Computed values

The band of the O-H stretch of weakly hydrogen-bonded OH bonded to Si (2 modes per cell) at the reacting site after the step Ta-O-H* + HfCl4 → Ta-O-HfCl3* + HCl (earlier: TaCl5 binds at O-H and loses Cl as HCl, then H2O replaces the grafted group's Cl with OH, releasing HCl (four times)) on α-cristobalite SiO₂(101) slab bearing 4.9 single silanols (≡Si-OH) per square nanometer of surface (cell area 1.6 nm²) was studied in DFT (PBEsol) (remark: not checked against measurements; the product may have lower forms; rough, from few k-points), where its sum of the two in-plane components of the infrared intensity per cell equals 860 km/mol. Within r²SCAN with semicore states, an O atom (bonded to 4 Zn at 1.99 to 2.03 Å) in amorphous In-Ga-Zn oxide (In:Ga:Zn = 2:1:3) (defect-free, quenched sample 6) (remark: such values missed their lab check; a learned potential made the glass) is found to have a nuclear quadrupole coupling constant C_Q of ¹⁷O of -2.89 MHz. Ti-O bond breaking by H2O in the water-solvated Ti(OH)₃-OTi(OH)₃ cluster model of TiO₂ (1 extra explicit H2O, pure water, hydrolysis) was studied in ωB97M-V/SMD//B3LYP-D4 (remark: this method missed its lab check; the metal has fewer neighbors than in many solids, so may react far more easily than its film; the metal may hold too few waters; ωB97M-V's barriers on metals are below measured ones; forms with a further bridge, which can be much lower, were left out), where its electronic part (gas phase) of the Gibbs activation barrier at 25 °C equals -17.5 kJ/mol, its solvation part of ΔG_act (continuum model, T = 25 °C) equals 4.6 kJ/mol, its zero-point correction to the Gibbs free energy barrier at 25 °C equals 11.2 kJ/mol, its ΔH_therm contribution to ΔG‡(25 °C) equals -5.8 kJ/mol and its −TΔ‡S (25 °C) equals 51.2 kJ/mol. Within LAK on r²SCAN geometries, an O atom (bonded to 1 Ga and 3 Zn at 1.91 to 2.21 Å) in Ga-Zn-O in the amorphous phase (Ga:Zn at. ratio 1:2) (defect-free, melt-quenched sample 5) (remark: such values missed their lab check; a learned potential made the glass) is found to have a nuclear quadrupole coupling constant C_Q of ¹⁷O of 3.19 MHz. Mo on the Cd site (MoCd) in zinc-blende CdTe was studied in r²SCAN+rVV10 (remark: this charge state isn't settled), where its Bader charge on Mo for defect charge state q = +2 equals 0.95 e, its Bader charge on Mo for defect charge state q = +1 equals 0.90 e and its Bader charge on Mo for defect charge state q = 0 equals 0.73 e. CH₃ on Ru(101̄5) in the presence of preadsorbed acac (1.8 ligands/nm²) (1.69 nm² cell, acac: acetylacetonate) was studied in rev-vdW-DF2 (remark: this method missed its lab check on clean surfaces), where its adsorption energy E_ads (negative = bound) equals -2.73 eV. Within RPBE//rev-vdW-DF2, an adlayer of IrCp on Ir(100) (1.86 nm² cell) (remark: not checked against measurements; a forced packing, past saturation) is found to have a ΔE_f per adsorbate at 5.4 nm^-2 vs. Ir(s), CH₄(g), H₂(g), mean of 7.52 eV. Within r²SCAN+rVV10//rev-vdW-DF2, the reaction Ni(iPr-amd)2* + H* → Ni(iPr-amd)* + HiPr-amd* on Ni/Si-terminated NiSi(111) (HiPr-amd: N,N'-diisopropylacetamidine, iPr-amd: N,N'-diisopropylacetamidinate) (remark: the same calculation in rev-vdW-DF2 missed its lab check; the surface itself rearranges) is found to have an activation barrier from reactants adsorbed at infinite separation of 1.28 eV. HBr on clean tetragonal SrTiO₃(001) with an outermost SrO layer (non-dissociative adsorption, θ = 0.83 nm⁻²) was studied in r²SCAN+rVV10 in VASP (remark: not checked against measurements; the real surface's reconstruction is left out; at best metastable, as a reacted form is lower in r2SCAN+rVV10), where its adsorption energy (negative if bound) equals -0.43 eV. NH₄⁺-assisted Si–O cleavage by aqueous HF₂⁻ in the Si(OSiH₃)(OH)₂-OH model of SiO₂ (associative mechanism, 3 additional explicit waters, preformed etchant complex at 1 mol/L) was studied in r²SCAN-D4/SMD//B3LYP-D4 (remark: this method missed its lab check; the change with temperature is unreliable), where its log10 of the Eyring rate constant per bond (s⁻¹) at 80 °C and 1 M preassociated etchant equals 5.5. Within rev-vdW-DF2//r²SCAN+rVV10, Ti(NMe2)4 adsorbed on fluorinated rutile TiO2(110), with 5.2 terminal F and 5.2 bridging F per nm² (coverage 0.87 per nm², intact) (remark: not checked against measurements; the gap nearly closes, so it's sensitive to the cell and method; depends on the slab's thickness; the surface is metastable, as it has a lower form; at best metastable, as a reacted form is lower in r2SCAN+rVV10) is found to have an adsorption energy (negative if bound) of -1.48 eV. Within optB88-vdW//rev-vdW-DF2, the dissociation of adsorbed Co(CH₂CHCH₂)(CO)₃ into adsorbed Co(CH₂CHCH)(CO)₃ and H on the Cl-covered, Si-terminated CoSi₂(111) surface (8.1 Cl nm⁻²) (surface cell area 1.49 nm²) (remark: the same calculation in rev-vdW-DF2 missed its lab check on clean surfaces' barriers; the barrier may be too high, as the path starts above the reactants' lowest state; the layer rearranges into a higher form than its reference, and a lower one may exist) is found to have a transition-state energy referenced to the vapour-phase reactant of 1.42 eV. Within r²SCAN+rVV10//rev-vdW-DF2, the reaction Ti(CH3)2Cp2* → Ti(CH3)Cp2* + CH3* on Si-terminated C54-TiSi2(111) precovered with 17.6 Ti per nm² (surface cell area 1.82 nm²) (remark: the same calculation in rev-vdW-DF2 missed its lab check on clean surfaces' barriers; the program warned about an electronic state; a lower path, on which other bonds change too, may exist; only an estimate, as no saddle converged) is found to have a transition-state energy referenced to the vapour-phase reactant of -2.60 eV. GaSb (F-43m) with S on 6.25% of the Sb sites (1.1×10²¹ cm⁻³) (periodic array of neutral dopants, at the undoped r2SCAN+rVV10 lattice, no spin-orbit coupling) was studied in r2SCAN meta-GGA (remark: the same calculation in HSE06 missed its lab check), where its calculated shift in band-gap energy when the undoped host is given as many electrons, balanced by a uniform positive background charge equals 0.000 eV. Within r²SCAN+rVV10, CO adsorbed on diamond(111), with one H on each top C atom (coverage 1.14 per nm², intact) (remark: not checked against measurements) is found to have an adsorption energy (negative if bound) of -0.10 eV. interstitial C near the interface of SiO2 on 4H-SiC(11-20) (1.3 Å into the amorphous SiO2 from interface 2, bonded to 1 C + 1 H + 1 O + 1 Si at charge +2, bonded to 1 O + 2 Si at charge -2) was studied in HSE06 hybrid DFT (remark: one site in one model), where its net spin magnetic moment in charge state -2 equals 0.00 Bohr magnetons, its shortest bond distance from the C atom, to a neighbouring O, charge state -2 equals 1.447 Å and its q_IAO(C), charge state -2 equals -0.76 e.